Simulation summary

With r2SCAN, we obtain for Bi₃O₇Ti (space group C222₁) a resistivity times mean free path along worst axis of 56.2 ×10⁻¹⁶ Ω m² and a spin polarisation of current of -17 %.